Simulation summary

Calculations on Al3Au2La2 (C2/m) with DFT-r2SCAN yield a small-sphere absorption in water over the 400–700 nm range of 19 μm²/μm³ and a small-sphere absorption in water over the 700–1350 nm range of 4.9 μm²/μm³. With DFT-r2SCAN, we obtain for CaCu2Ga (P63/mmc) a Ca 3d partial density of states at the Fermi level per eV per Ca atom of 0.28, a Cu 3d partial density of states at the Fermi level per eV per Cu atom of 0.097, a Ga 4s partial density of states at the Fermi level per eV per Ga atom of 0.035 and a Ga 4p partial density of states at the Fermi level per eV per Ga atom of 0.61. With r2SCAN+rVV10, we obtain for Bi4ZnMgBa2 (I-4m2) a density ρ of 7.61 g/cm³. With r2SCAN+rVV10, we obtain for Cu3NbTe3Se (R3m) an in-plane (ab) electron effective mass of 1.0 m0 and an electron mass parallel to the c-axis of 1.1 m0. Calculations on Ir3MnRb2O12 (R-3m) with DFT-r2SCAN yield a ΔHf of -1.16 eV/atom. Calculations on AcK3As2S8 (C2/c) with r2SCAN+rVV10 yield an E above hull of 0.0 meV/atom, an energy of cohesion of 3.78 eV/atom, a density ρ of 3.15 g/cm³ and a formation energy with SOC of -1.116 eV/atom. Calculations on Ti3O5F (P-1) with r2SCAN+U yield a hole effective mass mh* at 2° to the [01−1] axis of 2.3 m0 and a hole effective mass mh* at 17° to the [011] axis of 4.7 m0. Calculations on HfPdAu6 (C2/m) with DFT-r2SCAN yield a mean atomic volume of 17.4 Å³/atom. With DFT-r2SCAN, we obtain for GaInAu (F-43m) a reflectance (λ = 450 nm) of 80 %, a reflectance (λ = 550 nm) of 70 %, a reflectance (λ = 633 nm) of 61 % and a reflectance (λ = 650 nm) of 59 %. Calculations on Al3Au4Hf (R-3m) with DFT-r2SCAN yield an imaginary dielectric function ε2 (interband only) at 0.5 eV of 69, an imaginary dielectric function ε2 (interband only) at 0.75 eV of 69, an imaginary dielectric function ε2 (interband only) at 1 eV of 37, an imaginary dielectric function ε2 (interband only) at 1.25 eV of 34, an imaginary dielectric function ε2 (interband only) at 1.5 eV of 30 and an imaginary dielectric function ε2 (interband only) at 2 eV of 27. Calculations on Cr2Y2O7 (I41/a) with r2SCAN+U yield a mh (∥ ab) of 2.7 m0 and a hole eff. mass (c direction) of 7.0 m0. With DFT-r2SCAN, we obtain for Zn2CuPd4Y (R-3m) an imaginary dielectric function ε2 (interband only) at 3 eV of 10 and an imaginary dielectric function ε2 (interband only) at 5 eV of 4.9. Calculations on Ga2CuSc2 (C2/m) with DFT-r2SCAN yield an imaginary dielectric function ε2 (interband only) at 0.5 eV of 53, an imaginary dielectric function ε2 (interband only) at 0.75 eV of 52, an imaginary dielectric function ε2 (interband only) at 1 eV of 40, an imaginary dielectric function ε2 (interband only) at 1.25 eV of 31, an imaginary dielectric function ε2 (interband only) at 1.5 eV of 21 and an imaginary dielectric function ε2 (interband only) at 2 eV of 13. Calculations on AuRb5O2Se (P4/mmm) with r2SCAN+rVV10 yield a computed direct band gap with SOC of 1.34 eV. Calculations on PtCsIO6 (P312) with r2SCAN shifted to the HSE06 gap yield a long-wavelength refractive index of 1.94, a high-frequency dielectric constant of 3.76, an index of refraction at 589 nm of 2.00, a Δn (long-wavelength limit) of 0.190, an optical birefringence at 589 nm of 0.224 and an Abbe's number of 22. Calculations on Pd2BaSb (Pmmn) with r2SCAN+rVV10 (remark: metallic, and in good metals electrons carry most of the heat) yield a B/G of 2.86, a longitudinal wave speed cL of 3.28 km s⁻¹, a transverse speed of sound of 1.60 km s⁻¹, an average sound velocity of 1.80 km s⁻¹, a TD of 182 K and a κL,min of 0.42 W/m·K. With DFT-r2SCAN, we obtain for LaRh2In (P63/mmc) a computed energy band gap of 0.00 eV. Calculations on Nd2B6O10(OH)4·H2O (C2/c) with DFT-HSE06 (remark: 4f levels left out) yield a computed minimum direct band gap of 7.39 eV. Calculations on Pt2IrTi (P4/mmm) with DFT-r2SCAN yield a titanium electric field gradient (Vzz) of 0.94 ×10²¹ V/m², a Ti quadrupolar asymmetry parameter ηQ of 0.00, a modulus of the titanium nuclear quadrupole coupling e²Qq/h of 5.63 MHz and a maximum titanium nuclear quadrupole resonance (NQR) frequency of 1.21 MHz. Calculations on AlAg4Mg (Amm2) with DFT-r2SCAN yield a bulk modulus of 94 GPa. With r2SCAN shifted to the HSE06 gap, we obtain for CuKRb2F6 (I4/m) a long-wavelength refractive index of 1.50, a high-frequency dielectric constant of 2.26, an index of refraction at 589 nm of 1.52, a Δn (long-wavelength limit) of 0.001, an optical birefringence at 589 nm of 0.001 and an Abbe's number of 34. Calculations on NaScTe4 (P4/nbm) with DFT-HSE06 yield a computed minimum direct band gap of 1.26 eV, a computed Eg (with SOC) of 0.29 eV and a computed direct band gap with SOC of 1.21 eV. Calculations on Zr2MnNa2Se6 (C2/m) with r2SCAN+rVV10 shifted to the HSE06 gap yield a computed onset–gap separation (E_onset − E_gap) of 0.19 eV, a direct absorption onset at α = 10 μm⁻¹ of 2.12 eV, a direct absorption coefficient at 589 nm of 8.7 per μm and an ideal solar cell efficiency for a 0.5 μm thick absorber with direct absorption only of 24.1 %. Calculations on Hg3Sb2At2 (P-1) with r2SCAN+rVV10 yield an antimony electric field gradient (Vzz) of -18.8 ×10²¹ V/m², a Sb quadrupolar asymmetry parameter ηQ of 0.74, a modulus of the antimony nuclear quadrupole coupling e²Qq/h of 246 MHz, a maximum antimony nuclear quadrupole resonance (NQR) frequency of 68.1 MHz, an astatine electric field gradient (Vzz) of 98.6 ×10²¹ V/m² and an At quadrupolar asymmetry parameter ηQ of 0.12.